First-principles data

Within RPBE, Sb on Co's site at the basal ⟨a⟩ edge dislocation in Co [No. 194] (b = 1/3⟨11-20⟩, line direction ⟨1-100⟩, slip plane (0001), one defect per 8.7 Å of dislocation line) is found to have a nearest-neighbor distance of Sb at the dislocation core of 2.54 Å, a net charge of Sb at the dislocation core from Löwdin population analysis of -0.37 e, a Hirshfeld magnetic moment of Sb at the dislocation core of 0.08 μB, a distance of the lowest-energy site from the dislocation core centre of 3.1 Å and an excess Voronoi volume of its most stable site in the clean dislocation core of 6.3 %.